DFT results

LiSc2O3 (P-3m1)
functional: r2SCAN
formation enthalpy: -3.17 eV per atom